Q: What does r2SCAN with HSE06 band edges give for interstitial Pt in HfZrO4 (space group P-1) (an ordered alloy, in the growth that favours it most, with chemical potentials relative to the elements of 0 eV for Pt) (remark: a lower state may be missing; an unsure finite-size correction; not checked against measurements)?
A: The formation energy with Fermi level at valence band top (charge +4) is -3.13 eV and the formation energy with Fermi level at valence band top (charge +3) is -2.15 eV.

Q: What does r2SCAN-D4/SMD//B3LYP-D4 give for aqueous-phase HF2⁻ attack cleaving the Sn–N linkage of the SnF3-NHSn(OH)3 cluster representing an oxidized tin nitride surface (3 additional explicit water molecules, 1 M etchant, pathway in which the metal first binds the incoming group) (remark: this method missed its lab check; the metal has fewer neighbors than in many solids, so may react far more easily than its film; the metal may hold too few waters; ωB97M-V's barriers on metals are below measured ones; forms with a further bridge, which can be much lower, were left out)?
A: The Gibbs energy barrier at 25 °C (largest rise from the reactants or any minimum reached first) is 110.4 kJ/mol and the log10 of the Eyring rate per bond in s⁻¹ (25 °C, 1 mol/L of etchant) is -6.5.

Q: What does r²SCAN give for the N-Mg pair (N_O–Mg_Al) in α-aluminum oxide (charge +2, C1 symmetry, atom: the defect's Mg, with 5 O and 1 N as neighbours)?
A: The single-atom (Einstein) wavenumber (stiffest axis, with all other atoms held) is 534 cm-1, the single-atom (Einstein) wavenumber (middle axis, with all other atoms held) is 389 cm-1 and the single-atom (Einstein) wavenumber (softest axis, with all other atoms held) is 379 cm-1.

Q: What does RPBE on r2SCAN geometries give for interstitially incorporated B in amorphous Ru70Ta30 (geometry-optimized from the largest cavities, site average) (remark: not checked against measurements; a learned potential made the glass)?
A: The solution energy (against bulk B) is -0.94 eV and the solution energy at the easiest hop's saddle (against bulk B) is 0.07 eV.

Task: estimate the r²SCAN result for a near-interface N dangling bond back-bonded to three Ga atoms in Al2SiO5/GaN(0001) (1.1 Å into the GaN from interface 2, the N face, (000-1), of GaN against Al2SiO5, total charge 0, reaction: N-H + H′2 → N-H′ + HH′) (remark: one path at one site in one model; not checked against measurements).
Answer: forward barrier 1.53 eV, reverse barrier 1.53 eV and reaction energy (final less initial state) 0.00 eV

Q: What does DD-PBE0 on HSE06 geometries give for a W-on-Ga substitution (W_Ga) in zincblende gallium phosphide (charge +1, spin 1, about Td symmetry, nucleus: P with 4 Ga at 2.35 to 2.37 Å, 4.54 Å from the atom with the most spin, mean of 12 alike) (remark: the isotropic part lacks core polarization)?
A: The isotropic ³¹P hyperfine coupling a is 1.77 MHz and the axial ³¹P hyperfine coupling b (A∥ = a + 2b) is -0.53 MHz.

Q: What does binary-encounter-Bethe (BEB) theory on Hartree-Fock orbitals with an ωB97M-V threshold give for gaseous Ga(acac) (name: (acetylacetonato)gallium) (remark: this method missed its lab check)?
A: The peak total electron-impact ionization cross section is 16.4 Å².

Task: estimate the PBEsol on r2SCAN+rVV10 geometries result for a free-standing (210) film of 3 cation layers cut from antipolar orthorhombic (Pbca) HfO2 (indexed on a 10.0 × 5.2 × 5.0 Å cell, bare) (remark: not checked against measurements; it may have no barrier to the lower form; only metastable).
Answer: magnitude of the difference between its faces' vacuum levels 0.26 eV

Task: estimate the transition-state theory with Eckart tunneling on ωB97M-V//ωB97X-D3(BJ) result for the gas-phase proton-transfer reaction Sn(CH3)3(OH) + H2O → Sn(CH3)2(OH)2 + CH4 (remark: this method missed its lab check on rates).
Answer: log10 of the rate constant in cm³ molecule⁻¹ s⁻¹ (100 °C, high-pressure limit) -31.7, log10 of the rate constant in cm³ molecule⁻¹ s⁻¹ (200 °C, high-pressure limit) -28.0, log10 of the rate constant in cm³ molecule⁻¹ s⁻¹ (300 °C, high-pressure limit) -25.5 and log10 of the rate constant in cm³ molecule⁻¹ s⁻¹ (400 °C, high-pressure limit) -23.7

Task: estimate the DD-r2SCAN result for Mo on Si's site in 3C-SiC (space group F-43m) (net spin 1 μB at charge +1 and 2 μB at charge 0).
Answer: mass-weighted displacement ΔQ between the charge states (+1/0) 0.59 amu^½ Å and largest displacement of an atom between the charge states (+1/0) 0.05 Å

Task: estimate the HSE06 on r2SCAN geometries result for W-doped rutile GeO2 (P42/mnm) with 4.17% of the Ge sites substituted (1.5×10²¹ cm⁻³) (periodic charge-neutral dopants, lattice of the undoped crystal from r2SCAN, site point group mmm, no spin-orbit coupling) (remark: not checked against measurements; another form is close in energy, and other methods may prefer it; other states lie between the host-like edges).
Answer: calculated gap between the doped cell's filled and empty bands (at the sampled k-points) 0.846 eV

Q: What does rev-vdW-DF2 give for CH3 adsorbed on Al-terminated RuAl(100) precovered with 22.3 Ru per nm² (cell cross-section 1.07 nm^2) (remark: this method missed its lab check on clean surfaces; the surface itself rearranges; the layer rearranges into a lower form than its reference; the layer is metastable)?
A: The adsorption energy (negative if bound) is -2.86 eV and the change in adsorption energy from the clean surface (positive if weaker) is -0.51 eV.

Q: What does harmonic transition-state theory on RPBE//rev-vdW-DF2 give for the reaction MoCp(CO)(NO)* → Mo(CO)(NO)* + (Cp)* on Mo(111) (remark: DFT didn't follow the whole path)?
A: The log10 of the forward rate constant in s⁻¹ (200 °C) is -1.8, the log10 of the forward rate constant in s⁻¹ (300 °C) is 0.8, the log10 of the forward rate constant in s⁻¹ (400 °C) is 2.7 and the log10 of the backward rate constant in s⁻¹ (300 °C, per site at unit coverages) is -0.3.

Q: What does r²SCAN give for bismuth-doped Si3Ge (P-4m2) containing 3.8×10²⁰ cm⁻³ of substitutional Bi_Ge (3.12% of that sublattice) (ordered alloy, periodically repeated neutral dopants, lattice constants fixed at the undoped r2SCAN values, no SOC) (remark: not checked against measurements; the sampled k-points may miss some valleys)?
A: The Fermi level above the conduction band edge (undoped host with as many electrons in jellium) is 0.298 eV.

Task: estimate the r2SCAN+rVV10 result for the etch step NF3(g) → 3 F (each on 1 Ga) + N (on 1 N), which frees N2, with the surface's Ga-N formed, and Ga-N and Ga-N parted (NF3 breaking its N-F bond) on clean GaN(10-10) surface (supercell cross-section 0.99 nm²).
Answer: highest occupied level of the slab (before the step, relative to vacuum) -5.88 eV, lowest unoccupied level of the slab (before the step, relative to vacuum) -3.96 eV and change in the cell's outward dipole (at the transition state, from the surface before the step) 0.21 e Å

Q: What does HSE06 on r2SCAN geometries give for an O atom (bonded to 3 In; 2.61 Å from the defect) at two interstitial H from a split H2 (charge 0; as one H on metal and a hydroxyl; the metals nearest to either H are In at 1.8 Å, Zn at 2.3 Å, In at 2.6 Å, In at 2.8 Å and In at 3.2 Å) in amorphous In-Zn oxide (In:Zn = 5:1) (remark: such values missed their lab check; a learned potential made the glass)?
A: The quadrupole coupling C_Q of ¹⁷O is 4.82 MHz.

Q: What does r²SCAN give for the Ga vacancy at the As core of the Frank partial of vacancy type in gallium arsenide (GaAs) (space group No. 216) (b = 1/3⟨111⟩, line direction ⟨110⟩, stacking fault on (111), lowest-energy core structure found, one defect per 16.0 Å of dislocation line) (remark: this method missed its lab check in Si; may include the metastable core's own relaxation)?
A: The binding energy to the dislocation (positive if they attract, charge 0) is 2.93 eV.

Q: What does r²SCAN give for sphalerite-structure AlN:(In,Gd) with 12.5 at.% In and 12.5 at.% Gd relative to all cations (relaxed lattice parameters and positions (zero stress), one Al36In6Gd6N48 SQS, no configurational averaging) (remark: not checked against measurements)?
A: The energy relative to the wurtzite phase is 54.7 meV per formula unit.

Task: estimate the r2SCAN+rVV10 on r2SCAN geometries result for an extra cobalt atom in organosilicate glass (SiCOH) with one methyl group per three Si (charge state +1, EF at midgap, averaged over the lowest-energy site of each cell) (remark: not checked against measurements; the glass is a bond-switching model).
Answer: solution energy (against bulk Co) 2.69 eV and solution energy (against a free Co atom) -2.20 eV

Q: What does CCSD(T)//ωB97X-D3(BJ) give for the gas-phase dissociative electron attachment e⁻ + TiF3(NMe2) → TiF2(NMe2)⁻ + F (remark: not checked against measurements; some of this molecule's thresholds have a large triples correction; a ground state's spin is unsure)?
A: The thermochemical threshold energy at 0 K is 5.53 eV.

Task: estimate the r²SCAN result for an O atom (bonded to 1 In, 1 Ga and 2 Zn; 3.03 Å from the defect) at an O vacancy holding two H (charge 0; as two H on metals; the missing O was bonded to 2 In and 2 Zn; nearest metals In at 2.2 Å, In at 2.2 Å, Zn at 2.4 Å, Zn at 3.1 Å and Zn at 3.1 Å) in amorphous In-Ga-Zn oxide (In:Ga:Zn = 2:1:3) (remark: not checked against measurements; a learned potential made the glass; with the core hole its sign may differ).
Answer: initial-state O 1s binding-energy shift (relative to its element's mean in the defect-free film) 0.94 eV and initial-state O 1s binding-energy shift (relative to the same atom without the defect) 0.16 eV

Q: What does r2SCAN+rVV10 give for SrTiO3 in the perovskite structure with 6 Ba and 6 Hf substituting for Sr and Ti, respectively, per 8 f.u. (a single stress-free quasirandom cell with Cm symmetry, pseudocubic lattice constants a ≤ b ≤ c) (remark: not checked against measurements; omits the quantum motion that keeps real SrTiO3 non-polar; includes local shifts around the defects)?
A: The mean polar displacement of Ti along a is 0.033 Å, the mean polar displacement of Ti along b is 0.033 Å and the mean polar displacement of Ti along c is 0.156 Å.

Task: estimate the HSE result for N on O's site with added H near the interface of amorphous HfO2 on amorphous InGaZn4O7 (2.7 Å into the amorphous InGaZn4O7 from interface 1) (remark: one site in one model; includes a wider rearrangement of the stack; an unsure charge correction; its depth differs with its charge; the passivant doesn't stay bonded at the defect; not checked against measurements).
Answer: binding energy (positive if bound) relative to a free H atom (charge +5 before and after) 4.39 eV, binding energy (positive if bound) relative to a free H atom (charge +4 before and after) 3.96 eV and binding energy (positive if bound) relative to a free H atom (charge +3 before and after) 2.13 eV

Q: What does r²SCAN give for a Sn-on-Ti substitution (Sn_Ti) in anatase titanium dioxide (space group No. 141) (spin-polarized, total moment 1 μB at charge state +1 and 0 μB at charge state 0) (remark: one charge would lose its carrier to a band; from an extrapolated curve; such values missed their lab check)?
A: The relaxation energy (charge +1, from the geometry of charge 0) is 0.77 eV and the Huang Rhys factor (charge +1, from the geometry of charge 0) is 20.

Q: What does DD-PBE0 on HSE06 geometries give for a Pt-on-Zn substitution (Pt_Zn) in B4 zinc oxide (charge -1, spin 1/2, about Cs symmetry, nucleus: Zn with 4 O at 1.98 to 1.99 Å, 2.85 Å from the atom with the most spin, mean of 2 alike) (remark: the isotropic part lacks core polarization)?
A: The isotropic ⁶⁷Zn hyperfine coupling a is -6.00 MHz and the axial ⁶⁷Zn hyperfine coupling b (A∥ = a + 2b) is 1.13 MHz.

Q: What does r²SCAN give for He migration by the interstitial mechanism in theta-TaN (space group P-6m2) (path: the lowest for long-range travel along one line) (remark: a doubtful electronic state; not checked against measurements)?
A: The migration barrier is 1.10 eV, the migration volume (positive if pressure raises the barrier) is 0.2 Å³, the slope of the migration barrier with tensile biaxial strain in the (001) plane is -45 meV/% and the slope of the migration barrier with tensile strain under uniaxial stress along [100] is -16 meV/%.

Q: What does HSE give for Se-substitutional Al in freestanding ML InSe (remark: a lower bound, as the guest's own compounds aren't counted; not checked against measurements)?
A: The formation energy when neutral (In-rich, with Al from fcc Al) is 2.14 eV and the formation energy when neutral (Se-rich, with Al from fcc Al) is 3.43 eV.

Q: What does r²SCAN give for an O vacancy with added 2 H near the interface of SiO2 on Si(001) (model 3) (in the amorphous SiO2, 5.6 Å away from interface 1) (remark: one site in one model; this method missed its lab check)?
A: The Si-H bond length (charge state 0) is 1.463 Å, the harmonic Si-H stretch wavenumber (charge state 0) is 2327 cm-1, the anharmonic Si-H stretch wavenumber (charge state 0) is 2264 cm-1, the harmonic Si-D stretch wavenumber (charge state 0) is 1674 cm-1 and the anharmonic Si-D stretch wavenumber (charge state 0) is 1642 cm-1.

Q: What does PBEsol ΔSCF on r2SCAN geometries give for a Be-on-In substitution (Be_In) in zincblende indium phosphide (charge -1, atom: P with 1 Be at 2.24 Å and 3 In at 2.56 Å, 2.2 Å from the defect) (remark: such values missed their lab check, which had only other elements; one k-point can split like atoms by about 0.3 eV)?
A: The core-level P 2p binding-energy shift (relative to the perfect crystal) is -0.33 eV.

Task: estimate the r2SCAN molecular dynamics result for the recoil ejection of F from the surface of fluorinated m-ZrO2(-111) (18.0 F/nm²) (individual trajectory of fluorine recoiling perpendicularly outward from the very top of the slab, initial kinetic energy 7.175 eV, 1 F–Zr bond to the surface, 0 K, 1.33 nm² cell).
Answer: kinetic energy of the F along the normal (at 6.56 fs) 5.63 eV, kinetic energy of the F along the normal (at 14.32 fs) 3.74 eV, kinetic energy of the F along the normal (at 22.14 fs) 2.59 eV, kinetic energy of the F along the normal (at 33.57 fs) 1.67 eV, kinetic energy of the F along the normal (at 47.31 fs) 1.23 eV and kinetic energy of the F along the normal (at 62.81 fs) 1.02 eV

Task: estimate the r2SCAN+rVV10 result for MoS2 (space group P63/mmc) (2H polytype, in shear on (0001) along [2-1-10], other stresses relaxed).
Answer: volume change (at 8.8% shear strain) 1.2 % and volume change (at 10.5% shear strain) 1.5 %

Q: What does HSE06 on r2SCAN geometries give for a Zn atom (bonded to 3 O and 1 H; to 4 O without the defect; 1.81 Å from the defect) at an O vacancy holding two H (charge 0; as two H on metals; the missing O was bonded to 2 Ga and 1 Zn; nearest metals Ga at 1.8 Å, Ga at 2.1 Å, Zn at 2.1 Å, Ga at 3.5 Å and Zn at 3.7 Å) in amorphous Ga-Zn oxide (Ga:Zn = 1:1) (remark: such values missed their lab check; a learned potential made the glass)?
A: The quadrupole coupling C_Q of ⁶⁷Zn is 24.8 MHz.